Computed values

r²SCAN-D4//ωB97X-D3(BJ) predicts that the CF₂NO + F⁻ channel of DEA to gaseous CF₃NO (parent molecule: trifluoronitrosomethane) (remark: not checked against measurements) has a thermochemical threshold energy at 0 K of 0.68 eV.
r²SCAN on r²SCAN+rVV10 geometries gives the adsorbed product of the step RuO4 → RuO3* + O* on clean Cu(111) (surface coverage 1.14 nm⁻²) (remark: the product may have lower forms) a work function with the adsorbate of 5.53 eV.
r²SCAN + Boltzmann transport with a constant mean free path predicts that hexagonal Ni₃SrGe₂ in P6₃/mmc (structure optimized with r2SCAN) (remark: not checked against measurements) has a transverse orbital magnetoresistance Δρ/ρ (averaged over three axes, with field times mean free path at 100 T nm) of 1.9 %, a transverse orbital magnetoresistance Δρ/ρ (averaged over three axes, with field times mean free path at 1000 T nm) of 41 %, a longitudinal orbital magnetoresistance Δρ/ρ (averaged over three axes, with field times mean free path at 100 T nm) of 1.1 % and a longitudinal orbital magnetoresistance Δρ/ρ (averaged over three axes, with field times mean free path at 1000 T nm) of 8.9 %.
PBE0-D3(BJ)/SMD//B3LYP-D4 predicts that the aqueous cleavage of the Si-N bond of Si(NHSiH3)3-NH2 (a cluster model of silicon nitride) by water (helped by H3PO4) (3 further explicit waters, etchant at 1 mol/L, associative path) (remark: this method missed its lab check) has a Gibbs energy of the third intermediate relative to the separated reactants (adduct, 25 °C) of -2.5 kJ/mol, a Gibbs energy of the fourth transition state relative to the separated reactants (2 H transfers, 25 °C) of 0.4 kJ/mol, a Gibbs energy of the fourth intermediate relative to the separated reactants (adduct, 25 °C) of -0.4 kJ/mol, a Gibbs energy of the fifth transition state relative to the separated reactants (Si-O breaks, 25 °C) of 27.6 kJ/mol, a Gibbs energy of the fifth intermediate relative to the separated reactants (adduct, 25 °C) of -17.9 kJ/mol and a Gibbs energy of the sixth transition state relative to the separated reactants (Si-N breaks, 25 °C) of 1.6 kJ/mol.